| Compound | Symmetry | Theory | Volume per atom [Å³ per atom] |
|---|---|---|---|
| AlSr3O | Pm-3m, no. 221 | TM | 27.3 |